Simulation summary

With PET-MAD (a learned potential), we obtain for O₂ on Cu_ML/Ru(0001) (θO = 3/8 ML, O away from the pair) a O2 dissociation barrier of 0.00 eV and a O2 dissociative adsorption energy of -2.60 eV.

With PET-MAD (a learned potential), we obtain for O2 on a monolayer of Au on Mg(0001), bare a O2 dissociation barrier of 0.00 eV and a O2 dissociative adsorption energy of -10.3 eV.

Calculations on O₂ on Ru_ML/Pt(111) (θO = 1/4 ML) with PET-MAD (a learned potential) yield a O2 dissociation barrier of 0.00 eV and a O2 dissociative adsorption energy of -6.82 eV.

With r²SCAN (VASP), we obtain for O₂ on O/Pt(111) (3/8 ML O*, remote from the pair) a O2 dissociation barrier of 0.54 eV, a O2 dissociative adsorption energy of -0.656 eV and a work function before O2 arrives of 6.00 eV.

With PET-MAD (a learned potential), we obtain for O₂ on Re_ML/Ir(111) (ε = -4.5%, θO = 1/2 ML) a O2 dissociation barrier of 0.00 eV and a O2 dissociative adsorption energy of -7.03 eV.

With PET-MAD (a learned potential), we obtain for O₂ on Cu_ML/Re(0001) (θO = 1/2 ML) a O2 dissociation barrier of 0.00 eV and a O2 dissociative adsorption energy of -1.89 eV.

With HSE06 (our DFT code), we obtain for O₂ on W_ML/Re(0001) (θO = 3/4 ML) a O2 dissociation barrier of 0.23 eV, a O2 dissociative adsorption energy of -7.73 eV and a work function before O2 arrives of 6.33 eV.

Calculations on O₂/Rh(111) (clean surface) with PET-MAD (a learned potential) yield a O2 dissociation barrier of 0.00 eV and a O2 dissociative adsorption energy of -5.59 eV.

Calculations on O₂/Ru(0001) (strain ε = +2%, θO = 3/8 ML, O neighboring the pair) with the mean of r²SCAN and BEEF-vdW yield a O2 dissociation barrier of 0.00 eV, a O2 dissociative adsorption energy of -3.93 eV and a work function before O2 arrives of 5.63 eV.

Calculations on O₂ on Zn_ML/Re(0001) (θO = 1/4 ML) with PET-MAD (a learned potential) yield a O2 dissociation barrier of 0.00 eV and a O2 dissociative adsorption energy of -6.13 eV.

With PET-MAD (a learned potential), we obtain for O2 on a monolayer of Os on Pd(111) at -4% strain, with oxygen at 3/4 ML a O2 dissociation barrier of 0.00 eV and a O2 dissociative adsorption energy of -4.81 eV.

Calculations on O₂ on O/Cu(111) (3/8 ML O*, remote from the pair) with PET-MAD (a learned potential) yield a O2 dissociation barrier of 0.00 eV and a O2 dissociative adsorption energy of -1.28 eV.

Calculations on O₂ on O-precovered 1 ML Re/V(110) (3/4 ML O, -2.5% strain) with BEEF-vdW (Quantum ESPRESSO) yield a O2 dissociation barrier of 0.35 eV and a O2 dissociative adsorption energy of -3.60 eV.

Calculations on O₂ on O/Pd(111) (3/8 ML O*, remote from the pair) with the mean of r²SCAN and BEEF-vdW yield a O2 dissociation barrier of 0.66 eV, a O2 dissociative adsorption energy of -0.334 eV and a work function before O2 arrives of 6.20 eV.

Calculations on O₂ on Os_ML/Re(0001) (θO = 3/4 ML) with PET-MAD (a learned potential) yield a O2 dissociation barrier of 0.00 eV and a O2 dissociative adsorption energy of -4.71 eV.

Calculations on O₂ on strained Os(0001) (ε = -2%) with 3/4 ML O* with BEEF-vdW (VASP) yield a O2 dissociation barrier of 1.1 eV, a O2 dissociative adsorption energy of -1.57 eV and a work function before O2 arrives of 6.39 eV.